Computed values

r2SCAN meta-GGA gives monoclinic (P21/c) Hf0.5Zr0.5O2 with Mg on 6.25% of the cation sites and compensating vacancies on 3.12% of the O sites (clamped to the polar phase's (001) plane at 0% biaxial strain, in its own lowest orientation, one quasi-random Hf15Zr15Mg2O62 cell) (remark: not checked against measurements) a tr(ε^S)/3 (static, relative) of 18.0, a static permittivity normal to the film at fixed strain, with its long axis along the film's normal and its twofold axis in the film's plane of 15.7, a mean electronic dielectric constant of 4.57, a lowest principal static dielectric constant at constant strain of 15.5, an ε2^S (static, ε1^S ≤ ε2^S ≤ ε3^S, principal values) of 19.1 and a maximum principal static dielectric constant, strain-clamped of 19.4. r2SCAN+rVV10 with PBEsol's Born charges and ε∞ predicts that anatase-phase TiO₂ in which 2 In and 1 Mo replace Ti atoms in a cell of 8 formula units (energetically most favorable arrangement found, stress-free cell (P1), referred to ideal anatase axes with a ≤ b, mechanically clamped single-domain response at 0 K) (remark: this method missed its lab check; the cell is polar, so this may be a frozen ferroelectric's response) has an average static dielectric constant of 40.5, an εa(0) of 33.9, a b-axis static dielectric constant of 67.6 and a zero-frequency relative permittivity for E ∥ c of 19.8.